one K atom on free-standing monolayer 1H-WS2 with a vacancy of one W and all its six S neighbours; HSE06+rVV10 on r2SCAN+rVV10 geometries (remark: the same calculation in r2SCAN+rVV10 missed its lab check; the empty opening is metastable); binding energy at the most stable site, relative to the free atom (positive = bound) 3.38 eV; energy at the penetration transition state, referenced to the free atom -2.05 eV; ΔE at the most stable site, relative to an adatom on the defect-free sheet -1.98 eV; transition-state energy for passing through the sheet, relative to an adatom on the pristine sheet -0.65 eV
wurtzite zinc oxide, In–vacancy complex (In(Zn)–Va(Zn)), charge +1, spin 1, about Cs symmetry, nucleus: O with 4 Zn at 1.95 to 1.98 Å, 3.01 Å from the atom with the most spin, mean of 2 alike; r2SCAN on HSE06 geometries; CQ(¹⁷O) -0.69 MHz; ∫(ρ↑ − ρ↓) dV over the atom's Voronoi cell 0.049 electrons
*MoF2 → *MoF + *F on Mo(110) predosed with carbon to 10.7 atoms nm⁻², 1.12 nm² of surface per periodic cell; rev-vdW-DF2 (remark: this method puts whole depositions too far uphill; the surface itself rearranges; the layer rearranges into a higher form than its reference, and a lower one may exist; the layer rearranges into a lower form than its reference; the layer has a lower arrangement that the search missed; may include a further rebuilding of the surface); reaction energy for separately adsorbed reactants and products 0.48 eV
N2H4 adsorbed on chlorinated m-HfO2(-111) (2.3 nm⁻² terminal Cl, 6.9 nm⁻² bridging Cl), undissociated, 0.76 molecules/nm²; r2SCAN+rVV10; net Bader charge of the adsorbate 0.12 e; adsorption-induced change in vacuum level, ΔE_vac -0.26 eV
tetragonal (P42/nmc) phase of ZrO2 doped with Er on 6.25% of cation sites, with 1.56% of the O sites vacant for charge compensation, zero stress, one Zr30Er2O63 special quasirandom structure (SQS); r2SCAN (remark: not checked against measurements); short lattice constant of the pseudocubic cell 5.107 angstrom; intermediate edge length of the pseudocubic cell 5.113 angstrom; longest cell edge in the pseudocubic setting 5.205 angstrom
bixbyite indium oxide (Ia-3, No. 206), Pt at an interstitial site; DD-RSH-CAM (remark: a further charge may be stable; a lower state may be missing; this method missed its lab check); max. stable charge state q 4 e; q_min (lowest stable charge state) 0.00 e
hydroxylated α-cristobalite SiO2(101) with 4.9 single silanols per nm², reaction O-H* + YCp3 → O-Y(C5H5)2* + CpH (first ligand exchange), cell cross-section 1.63 nm² parallel to the surface; ωB97M-V//r2SCAN+rVV10 (remark: r2SCAN+rVV10 missed its lab check on barriers); ΔE‡ (from the adsorbed state) 0.86 eV; relative energy of the transition state (zero = separated reactants) -0.67 eV; reverse barrier from the adsorbed products 0.83 eV; maximum uphill energy along the full pathway through desorption, from any state to any later one 0.86 eV
Si substituting for Co at the Σ9 (221)[1-10] symmetric tilt grain boundary in fluorite CoSi2, 2.36 solute atoms per nm²; r2SCAN; nearest-neighbor Si-Si distance (shortest) 2.34 angstrom; d_min(Si-Co) 2.36 angstrom; Bader charge qB of the Si impurity -0.12 e; normal expansion relative to the clean grain boundary 0.10 angstrom
gaseous Rh(OH)3, name: trihydroxorhodium; binary-encounter-Bethe (BEB) theory on Hartree-Fock orbitals with an ωB97M-V threshold (remark: not checked against measurements; Hartree-Fock's electronic state may differ from DFT's); peak value of the total electron ionisation cross-section Q_ion 9.86 Å²; electron energy at the peak of the ionisation cross section 96 eV
SiGe (F-43m), recoiling Ge atom, bonded to 4 Si, 144-atom cell at 0 K, kicked about 3° off [111], 68° from pointing at a bonded neighbour, on a line that passes 2.1 Å from the Si atom 4.1 Å ahead, one trajectory after a recoil of 13.1 eV; r2SCAN molecular dynamics; PKA displacement at t = 60.86 fs 2.84 angstrom; PKA displacement at t = 89.85 fs 3.61 angstrom; PKA displacement at t = 134.48 fs 4.59 angstrom; PKA displacement at t = 199.07 fs 5.35 angstrom; PKA displacement at t = 298.43 fs 5.22 angstrom; PKA displacement at t = 442.51 fs 4.31 angstrom
an O vacancy in amorphous In-Ga-Zn oxide (In:Ga:Zn = 5:1:6), 162-atom sample no. 3, Fermi level at the conduction band minimum, against ½O2; HSE06 (remark: a learned potential made the glass; not checked against measurements; the highest saddle's energy is only estimated; corrected for the glass's own relaxation); combined formation (lowest) and long-range migration energy, E_f + Eb, in the +2 charge state 2.87 eV
gas-phase reaction BiH2(NHMe) → BiH3 + HN=CH2; transition-state theory on r2SCAN-D4//PBE0-D3(BJ) (remark: not checked against measurements); common logarithm of the unimolecular rate coefficient in the high-pressure limit (s⁻¹), 200 °C -16.9; common logarithm of the unimolecular rate coefficient in the high-pressure limit (s⁻¹), 300 °C -11.6; common logarithm of the unimolecular rate coefficient in the high-pressure limit (s⁻¹), 400 °C -7.9
gas-phase ion-pair formation e⁻ + Ga(C5Me5)Me2 → Ga(C5Me5)Me⁺ + CH3⁻ + e⁻; B2GP-PLYP-D3(BJ)//ωB97X-D3(BJ) (remark: not checked against measurements); 0 K thermochemical threshold energy 7.87 eV
a Si dangling bond (backed by three O) near the interface of SiO2 on the polar faces of 4H-SiC, 4.6 Å into the amorphous SiO2 from interface 1, the Si face, (0001), of 4H-SiC against SiO2, total charge 0, reaction: Si-F + H2O → Si-OH + HF; r2SCAN (remark: one path at one site in one model; not checked against measurements); reaction energy, ΔE 0.42 eV
Hf(OiPr)4 adsorbed on TiN(111), with a full layer of NH in the places of the next N, undissociated, 0.68 molecules/nm²; r2SCAN+rVV10 (remark: an idealized termination); net Bader charge of the adsorbate -0.10 e; change in surface work function due to the adsorbate 1.04 eV
substrate-free ZrO2 film 5 cation layers thick, cut parallel to the (111) plane of the monoclinic P21/c crystal, adsorbate density 1 NH3/49 Å² on each face; one-shot HSE06 on r2SCAN+rVV10 orbitals and geometries (remark: not checked against measurements); γ_surf (mean of both faces, relative to the crystal and free NH3 at 0 K) 0.8 J/m2; E_rel w.r.t. monoclinic P21/c bulk and NH3(g) at 0 K 259.1 meV per cation; adsorption energy per NH3 relative to the bare film (negative if favorable) -1.240 eV
electron-induced heterolysis SeO(OH) → SeO⁺ + OH⁻ in the gas phase; CCSD(T)//ωB97X-D3(BJ) (remark: not checked against measurements); 0 K thermochemical threshold energy 10.67 eV
Al3YN4 (Cm, No. 8), Fe at the Al position, ordered compound, not a random alloy, Wyckoff site 2a, 4 × N at d_avg = 1.96 Å; HSE06 (remark: this method missed its lab check on levels); ZPL for capture of a valence-band hole (initial charge state -1) 2.31 eV; lattice relaxation energy for hole capture by the -1 charge state 0.70 eV; average phonon energy for hole capture in charge state -1 68 meV; lower bound on the Huang–Rhys factor S for hole capture in charge state -1 10.2; classical barrier ΔEb for non-radiative hole capture in the -1 charge state 0.93 eV; free-to-bound emission peak (radiative hole capture, initial q = -1) 1.61 eV
H segregated to the coincidence interface between Cu(111) and Ru(0001), A = 0.72 nm² per solute, coincidence lattice of 13:12 surface meshes, azimuthal rotation 16.1°, Ru strained by -2.7% and -2.7%; r2SCAN (remark: this method missed its lab check; an idealized interface, with no sites tried inside the Ru; the conductor would break within itself first); Rice-Wang ΔW_sep per solute, solute retained on the cleaved Cu surface (< 0 embrittling) -0.42 eV; W_sep(segregated) − W_sep(clean), solute on the Cu free surface -0.09 J/m2
polar orthorhombic (Pca21) Hf0.5Zr0.5O2 with Sr on 6.25% of the cation sites and compensating vacancies on 3.12% of the O sites, (001) film at -2% biaxial strain, one quasi-random Hf15Zr15Sr2O62 cell, single domain, axis 1 the long one and 3 along the polarization as counted from fluorite; r2SCAN+rVV10 (remark: not checked against measurements; functionals disagree widely); piezoelectric charge constant d33,f of a clamped film, perpendicular to the film plane -2.90 pm/V
a-InGaZnO4 at a low density of 4.75 g/cm³, O atom (bonded to 1 In and 2 Ga; 3.47 Å from the defect) at interstitial H (charge -1; as a hydroxyl; nearest metals Ga at 2.3 Å, Zn at 2.5 Å, Ga at 2.7 Å, Ga at 2.8 Å and Zn at 3.0 Å); HSE06 on r2SCAN geometries (remark: such values missed their lab check; a learned potential made the glass; it may ionize in a larger cell; metals trap two of the electrons, and in HSE06 such forms are almost never as stable as charge +1; includes a lasting rearrangement of the glass); ¹⁷O quadrupole coupling C_Q (eQV_zz/h) 5.56 MHz
sinoite (disilicon dinitride oxide), F at the O position, charge -1, C1 symmetry, atom: the defect's F, with 1 Si as neighbours; RPBE at r2SCAN's lattice; Einstein wavenumber ν̃_E in the stiffest direction with the remaining atoms held fixed 439 cm-1
bare (111) face of copper, (cyclopentadienyl)tris(dimethylamido)hafnium adsorbed on a full inhibitor layer of HCOOH (bound by HCOOH → CHO2* + ½ H2; 6.7 per nm²), less one molecule per cell,, cell footprint 1.48 nm²; transition-state theory on r2SCAN+rVV10 (remark: not checked against measurements; the inhibitors move aside, over an unknown barrier; with estimated vibrations); Arrhenius activation energy of molecular desorption at 250 °C 1.02 eV; log10 of the pre-exponential factor for molecular desorption in s⁻¹ at 250 °C 19.5; log10 of the rate coefficient for molecular desorption in s⁻¹ at 150 °C 7.3; log10 of the rate coefficient for molecular desorption in s⁻¹ at 250 °C 9.7; log10 of the rate coefficient for molecular desorption in s⁻¹ at 350 °C 11.2
C (Fd-3m), Y on C's site; HSE06; d_min(Y–C), q = +2 1.92 angstrom; Y off-site displacement, q = +2 0.35 angstrom; d_min(Y–C), q = +1 1.89 angstrom; Y off-site displacement, q = +1 0.44 angstrom; d_min(Y–C), q = 0 1.92 angstrom; Y off-site displacement, q = 0 0.32 angstrom
the gas-phase dissociation Mo(O)EtCl⁺ → Mo(O)Et + Cl⁺; ωB97M-V//ωB97X-D3(BJ) (remark: not checked against measurements); ΔE_diss(0 K) 10.08 eV
amorphous Ta2O5 with 4.7 OH/nm², (ethylcyclopentadienyl)(pyrrolyl)ruthenium adsorbed, cell footprint 1.27 nm²; r2SCAN+rVV10 (remark: not checked against measurements; one patch of a glass that a learned potential made; the slab has a lower form); energy of molecular adsorption, with negative values meaning bound -1.96 eV
wurtzite aluminum nitride (P63mc, No. 186), P at the Al position, charge +1, spin 1/2, about Cs symmetry, nucleus: N with 1 P at 1.75 Å and 3 Al at 1.93 to 1.98 Å, 1.75 Å from the atom with the most spin, mean of 2 alike; HSE06 (remark: this charge is never the stable one); ¹⁴N Fermi contact hyperfine constant 55.8 MHz; ¹⁴N dipolar HFCC A_dip (A∥ = A_iso + 2A_dip) 4.49 MHz; ¹⁴N NQCC 2.24 MHz; η_EFG 0.24; ∫(ρ↑ − ρ↓) dV over the atom's Voronoi cell 0.110 electrons; l = 0 projected spin population in the atom's PAW sphere 0.018 electrons
unsaturated As bond with As, Ga and In back-bonds, one each, near the interface of Al2O3 on As-terminated In0.5Ga0.5As(001), 1.4 Å into the In0.5Ga0.5As from interface 2, the lower As-terminated (001) face of In0.5Ga0.5As against Al2O3, total charge +1, reaction: As-H + H in a bond of the channel → bare As + H2; HISS (remark: one path at one site in one model; the bonds that change differ from those named; an end point may not be fully relaxed; more than one step, with one saddle converged; not checked against measurements); saddle-point energy referenced to the lone neutral dangling bond, a free H2 molecule and a hole at the In0.5Ga0.5As VBM 1.30 eV
molecular H2 at an interstitial site in a-Ga-Zn-O (Ga:Zn atomic ratio 2:1), averaged over sites bordering voids; HSE06 + transition-state theory with r2SCAN prefactors (remark: a learned potential made the glass; not checked against measurements); log₁₀(k/s⁻¹) of the lowest-barrier H2 migration hop at 100 °C, q = 0 0.9; log₁₀(k/s⁻¹) of the lowest-barrier H2 migration hop at 250 °C, q = 0 4.1; log₁₀(k/s⁻¹) of the lowest-barrier H2 migration hop at 400 °C, q = 0 5.8
dissociative electron attachment to gas-phase MoSCl yielding MoCl⁻ + S; r2SCAN-D4//ωB97X-D3(BJ) (remark: not checked against measurements; a ground state's spin is unsure); 0 K thermochemical threshold energy 3.35 eV
Li2AgPb (F-43m), r2SCAN structure; LAK; G/A (ballistic) across (001) 0.584 ×10¹⁵ S/m²; G/A (ballistic) across (110) 0.580 ×10¹⁵ S/m²; G/A (ballistic) across (111) 0.588 ×10¹⁵ S/m²
Na on Ti's site in amorphous TiSi, mean over sites; r2SCAN (remark: a learned potential made the glass); Bader charge of Na 0.76 e; Na Bader volume 7.3 Å³; magnetic moment of Na 0.0 Bohr magnetons; shortest interatomic distance from Na 2.69 angstrom